Calculated properties

Calculations on SbGaTe3 in P21/m with HSEsol yield a theoretical band gap of 0.58 eV.
With PET-OMat-S (machine-learned potential), we obtain for Mg2YGa4 (001) in C2/c, #15 (t_film = 8.6 Å) a surface energy of 0.82 J/m².
With GGA-PBEsol, we obtain for Ba2CaRuO6 (110) in Fm-3m, #225 (t_film = 5.9 Å) (remark: not the ground state) a surface energy of 0.90 J/m².
With HISS, we obtain for TaNb7N12 in Pm, #6 (remark: doubtful: it includes the strain energy of another functional's geometry) an energy of mixing from Ta2N3 and Nb2N3 in the Pnma structure of 1.673 meV/atom.
With r²SCAN, we obtain for Ag4AlGa3Se8 in P1, #1 an electron effective mass of 0.12 electron masses.
With r²SCAN, we obtain for Au substituting for Ir in ZrIr2Zn in Fm-3m (1 in 16) a density of states within about 0.4 eV of the Fermi level of 0.314 states/eV per atom.
With r²SCAN, we obtain for V5Sn (100) in Cmmm, #65 (t_film = 4.3 Å) a surface energy of 2.13 J/m².
With r²SCAN, we obtain for a film, in (101) orientation, of Sc5Cu4Al (~13 Å thick ({510} of the parent cubic lattice), outermost Cu replaced by Au) a magnetic moment of 0.06 μB per atom.
Calculations on cotunnite HfO2 (010) (t_film = 9.9 Å) with HISS+SOC (remark: doubtful: it includes the strain energy of another functional's geometry) yield a surface energy of 1.48 J/m².
With LDA, we obtain for a sheet of SnGeSeTe in Pm (1 layer) (remark: doubtful) an electron affinity of 3.70 eV.
Calculations on CmCl3 (0001) in P63/m, #176 (t_film = 4.1 Å) with HISS yield a theoretical band gap of 6.93 eV.
With r²SCAN, we obtain for a Si-on-Sn substitution (Si_Sn) in A15 Ta3Sn (1 in every 8 substituted) a substitution energy of -0.82 eV.
With HSE, we obtain for BaSr8Ca4 (100) in I4/m, #87 (t_film = 22.1 Å) (remark: doubtful: it includes the strain energy of another functional's geometry) a surface energy of 0.41 J/m².
Calculations on BaCdOS (11-20) in P63mc, #186 (t_film = 10.4 Å) with PBEsol+D3 yield an ionization energy of 4.23 eV.
Calculations on Rh6CuAg7 in Amm2, #38 with MACE-MPA-0 (machine-learned potential) yield a formation energy of 0.16 eV per atom.
Calculations on a neutral Sn vacancy (V_Sn) (site 2 of 2) in Mg4GaSn3 in P4/mmm, #123 (cell size N_atoms = 32) with GGA-PBEsol (remark: doubtful) yield a density of states within about 0.4 eV of the Fermi level of 0.423 states/eV per atom.
Calculations on NbRh (100) in Pmma, #51 (t_film = 6.8 Å) with SG4 yield a theoretical band gap of 0.00 eV. As measured, bulk NbRh (L1_0, P4/mmm) has a band gap of 0 eV (a metal, no gap).
With r²SCAN+rVV10, we obtain for La2NiTiO6 in P21/c a formation energy of -3.27 eV per atom.
Calculations on KOsOCl4 in P-1, #2 with r²SCAN+D3(BJ) yield a magnetic moment of 0.14 μB per atom.
Calculations on a two-dimensional (2D) nanosheet of LaHBr2 in P63/mmc, #194 (1 monolayer) with r²SCAN+D3(BJ) yield an ionization energy of 7.50 eV.
Calculations on W5Mo7 in C2/m, #12 with GGA-PBEsol (remark: without LO-TO splitting) yield a highest zone-center phonon of 270 cm⁻¹.
With HSEsol, we obtain for Hg2Zn3Te5 (010) in Cm, #8 (t_film = 4.4 Å) a theoretical smallest direct gap of 2.553 eV.
Calculations on a (10-10) film of Co3AuSn2 (about 11 Å thick (on the ordered crystal's own axes)) with HSE yield a magnetic moment of 0.86 μB per atom.
Calculations on a Ta-on-Nb substitution (Ta_Nb) in HfNbCS in P-6m2, #187 (1 in every 8 substituted) with r²SCAN yield a density of states within about 0.4 eV of the Fermi level of 0.329 states/eV per atom.